Task: estimate the r2SCAN+rVV10 result for the band of the bend of CH bonded to two C and Ru (mixed with the skeletal bend at CH bonded to two C and Ru; the 6th highest in wavenumber of 6 such; 5 modes per cell) at the reacting site after the step O-H* + RuCpEt(CO)2 → O-Ru(C5H5)(CO)2* + C2H6 on SiO₂(101) (α-cristobalite, 4.9 single silanols/nm²) (in-plane cell area of 1.6 nm²) (remark: such values missed their lab check in r2SCAN+rVV10; the product may have lower forms).
Answer: ω_harm (intensity-weighted mean) 845 cm⁻¹ and harmonic freq. (deuterated, H → D) 669 cm⁻¹